Simulation summary

a-InGaZnO₄ model prepared by cooling at 270 K/ps, O atom (bonded to 1 In, 1 Ga and 2 Zn; 3.66 Å from the defect) at an O vacancy (charge 0; the missing O was bonded to 1 In and 2 Zn; nearest metals Zn at 1.4 Å, In at 1.7 Å, Zn at 1.8 Å, In at 3.2 Å and Zn at 3.5 Å) | HSE06 on r2SCAN geometries (remark: such values missed their lab check; a learned potential made the glass; the structure isn't a minimum in HSE06) | quadrupole coupling C_Q of ¹⁷O -2.98 MHz
amorphous indium zinc oxide with an atomic In:Zn ratio of 1:3, O atom (bonded to 3 In and 1 Zn; 3.59 Å from the defect) at an O vacancy holding one H (charge +1; as H on metal; the missing O was bonded to 1 In and 3 Zn; nearest metals Zn at 1.9 Å, Zn at 2.0 Å, In at 2.3 Å, Zn at 2.4 Å and Zn at 3.1 Å) | r2SCAN (remark: such values missed their lab check; a learned potential made the glass) | quadrupole coupling C_Q of ¹⁷O -1.15 MHz | field-gradient asymmetry η 0.63
amorphous gallium zinc oxide with an atomic Ga:Zn ratio of 5:1, O atom (neighbours Ga at 1.82 Å (which has 4 O), Ga at 1.83 Å (4 O), Zn at 2.11 Å (5 O); 2.65 Å from the defect) at an O vacancy (charge +2; the missing O was bonded to 3 Ga; nearest metals Ga at 2.3 Å, Ga at 2.3 Å, Ga at 2.6 Å, Ga at 2.8 Å and Ga at 3.5 Å) | LAK on r2SCAN geometries (remark: such values missed their lab check; a learned potential made the glass) | quadrupole coupling C_Q of ¹⁷O 4.99 MHz | field-gradient asymmetry η 0.70